First-principles data

[mBEEF] SnSi3C2Ge2 (space group C2): computed widest gap in the density of states around EF = 0.626 eV, computed ε(lowest unoccupied) − ε(highest occupied) = 0.626 eV